We ran PET-OMAD-S (machine-learned potential) on Sr$_6$IrO (P$\bar{3}$1m, trigonal) ([0001] axis strained uniaxially by +0.8%) and found that its energy relative to the unstrained cell is 0.447 meV/atom and its uniaxial stress, positive in tension is 0.454 GPa.

We ran r2SCAN meta-GGA on Cs2PoI6 (Fm-3m) (+4.5% biaxial strain in the (110) plane, other dimensions held) and found that its energy relative to the unstrained cell is 11.72 meV/atom and its mean in-plane stress, positive in tension is 0.737 GPa.

We ran PET-MAD-S 1.6 (machine-learned potential) on Pb$_2$CdSSe$_2$ (I4mm, tetragonal) (-1.6% (001) biaxial strain) and found that its energy relative to the unstrained cell is 5.137 meV/atom and its mean in-plane stress, positive in tension is -2.019 GPa.

When ZrPdSi (Pnma, orthorhombic) (+3% (001) biaxial strain) is calculated with DFT (PBEsol), the energy relative to the unstrained cell is 27.43 meV/atom and the mean in-plane stress, positive in tension is 8.678 GPa.